First-principles data

formula  symmetry  case  method  remark  surface energy [J/m2]  measured
Ho₃CuSiSe₇  P6₃, no. 173  (0001) surface plane  DFT (r2SCAN)  may be polar  0.69  -
CuTaN₂  Pna2₁, no. 33  (011) surface plane  DFT (r2SCAN)  may be polar  1.44  -
ZrAs₂  I4/mcm, no. 140  (112) surface plane  DFT (r2SCAN)  -  1.17  -
SrPb2TeSe2  P-3m1  (0001) surface  r2SCAN+rVV10  -  0.51  -
B₂SO₆  R32, no. 155  (10-11) surface plane  r2SCAN+rVV10  -  0.01  -
MgPd4  Cmmm  (001) surface  DFT (r2SCAN)  -  1.61  -
TbOs₂P  P2₁/c, no. 14  (010) surface plane  DFT (r2SCAN)  perhaps lowered by a distortion  1.50  -
Zr4In2C3  P-3m1  (0001) surface  r2SCAN+rVV10  -  0.77  -
CsBaTa2O6F  P4/mmm  (001) surface  DFT (r2SCAN)  may be polar  1.57  -
SiO₂  Cmc2₁, no. 36  (021) surface plane  r2SCAN+rVV10  may be polar  1.58  SiO2 (phase not stated): mean surface energy 0.287 J/m² (surface free energy in vacuo)
TaPdAg  P4/nmm, no. 129  (001) surface plane  DFT (r2SCAN)  -  1.08  -
Ba2TiO4  P21/c  (001) surface  DFT (r2SCAN)  -  0.68  -